Simulation summary

product complex of the gas-phase silylation Cu(hfac)(vtms) + SiH4 → Cu(SiH3)(vtms) + Hhfac, singlet; Hhfac: hexafluoroacetylacetone (enol), hfac: hexafluoroacetylacetonate, vtms: vinyltrimethylsilane, SiC5H12; ωB97X-D3(BJ); copper–oxygen distance for the bond that the reaction cleaves 3.08 angstrom; bond order (Mayer) of the Cu–O bond broken on going from reactants to products 0.00; hydrogen–silicon distance for the bond that the reaction cleaves 4.08 angstrom; bond order (Mayer) of the H–Si bond broken on going from reactants to products 0.00; separation of the copper and silicon atoms between which the reaction forms a bond 2.29 angstrom; Cu-Si Mayer bond order (bond formed by the reaction) 0.97